Computed values

bare (-111) surface of monoclinic HfO2, band of the Mo-Cl stretch of Cl bonded to Mo (one mode per cell) at the reacting site after the step MoO2Cl2 → MoO2Cl* + Cl*, A_cell = 1.3 nm² by GGA-PBEsol (remark: the product may have lower forms) -> mean length of the stretching bonds 2.246 Å
β-phase Si3N4 (0001) surface with areal densities of 6.0 NH2/nm² and 6.0 NH/nm², band of the antisymmetric N-H stretch of weakly hydrogen-bonded NH2 bonded to Hf and Si (one mode per cell) at the reacting site after the step N-HfCl3* + NH3 → N-HfCl2(NH2)* + HCl (earlier: HfCl4 binds at N-H and loses Cl as HCl), A_cell = 1.5 nm² by GGA-PBEsol (remark: the product may have lower forms) -> mean length of the stretching bonds 1.023 Å
hydroxylated α-Al2O3(0001), with 15.3 bridging OH per nm², band of the O-H stretch of hydrogen-bonded OH bonded to two Al and Hf (the lower in wavenumber of 2 such; one mode per cell) at the reacting site after the step O-HfCl3* + H2O → O-HfCl2(OH)* + HCl (earlier: HfCl4 binds at O-H and loses Cl as HCl), 1.4 nm² cell by GGA-PBEsol (remark: the product may have lower forms) -> mean length of the stretching bonds 1.004 Å
Pt(111), with a quarter layer of O in fcc hollows (2×2), band of the symmetric Pt-O stretch of O bonded to three Pt (4 modes per cell), A_cell = 1.1 nm² by r2SCAN+rVV10 -> mean length of the stretching bonds 2.019 Å, Cartesian force constant between the bond's two atoms (along the bond) 9.4 eV/Å²
Si(100)-(2×1), with one H on each dimer atom, band of the antisymmetric C-H stretch of CH3 bonded to C (2 modes per cell) at the reacting site after the step Si-H* + Si(nPr)Cl3 → Si-Si(nPr)Cl2* + HCl, 1.2 nm² cell by rev-vdW-DF2 (remark: the product may have lower forms) -> mean length of the stretching bonds 1.102 Å
pristine Ru(0001), band of the C-H stretch of CH bonded to two C and Ru (the higher in wavenumber of 2 such; 3 modes per cell) at the reacting site after the step aniline → NHPh* + H* (aniline dissociates at a bond to H), A_cell = 1.0 nm² by rev-vdW-DF2 (remark: the product may have lower forms) -> mean length of the stretching bonds 1.095 Å
amorphous SiO2 with 4.1 OH per nm², band of the Hf-N stretch of N bonded to two C and Hf (mixed with the rock of CH3 bonded to C; skeletal bend at N bonded to two C and Hf; the highest in wavenumber of 3 such; one mode per cell) at the reacting site after the step O-H* + Hf(NEtMe)4 → O-Hf(NEtMe)3* + HNEtMe, 1.5 nm² cell by r2SCAN+rVV10 (remark: one small patch, and a learned potential made the glass; the product may have lower forms) -> mean length of the stretching bonds 2.000 Å, Cartesian force constant between the bond's two atoms (along the bond) 21.0 eV/Å², share of the named motion in the band 32 %
AlN(0001), with OH on three in four of the top Al atoms and H2O on the rest, band of the Al-O stretch of OH2 bonded to Al (mixed with the motion of the slab's own bonds; 2 modes per cell), 1.0 nm² cell by r2SCAN+rVV10 (remark: the slab has an unscreened polarization field) -> mean length of the stretching bonds 1.845 Å
pristine Co(0001), band of the symmetric C-H stretch of CH3 bonded to C (one mode per cell) at the reacting site after the step EtSH → SEt* + H* (EtSH dissociates at a bond to H), A_cell = 0.8 nm² by GGA-PBEsol (remark: the product may have lower forms) -> mean length of the stretching bonds 1.104 Å
hydroxylated monoclinic ZrO2(-111) slab carrying 4.5 bridging OH groups per square nanometer, band of the O-H stretch of OH bonded to two Zr (6 modes per cell), A_cell = 1.3 nm² by rev-vdW-DF2 -> mean length of the stretching bonds 0.975 Å
clean Si0.75Ge0.25(001)-2×1, band of the Ge-H stretch of GeH3 bonded to Si (one mode per cell) at the reacting site after the step GeH4(g) → GeH3* + H* (at the two atoms of one dimer (bare Si and bare Si)), 2.4 nm² cell by r2SCAN+rVV10 (remark: the product may have lower forms) -> mean length of the stretching bonds 1.529 Å, Cartesian force constant between the bond's two atoms (along the bond) 15.7 eV/Å²
Ge(100)-(2×1), with one OH and one H on each dimer, and every OH on the same side of the row, band of the Ge-H stretch of GeH bonded to three Ge (one mode per cell) at the reacting site after the step O-H* + Hf(NMe2)4 → O-Hf(NMe2)3* + HNMe2, 1.3 nm² cell by r2SCAN+rVV10 (remark: the product may have lower forms) -> mean length of the stretching bonds 1.536 Å, Cartesian force constant between the bond's two atoms (along the bond) 15.4 eV/Å²
Si0.5Ge0.5(100)-(2×1):H (one H bonded to each dimer atom), band of the Ge-H stretch of GeH bonded to Ge and two Si (one mode per cell) at the reacting site before the step Si-H* + Hf(NMe2)4 → Si-Hf(NMe2)3* + HNMe2, A_cell = 1.2 nm² by r2SCAN+rVV10 (remark: one random arrangement of the alloy) -> mean length of the stretching bonds 1.540 Å, Cartesian force constant between the bond's two atoms (along the bond) 15.1 eV/Å²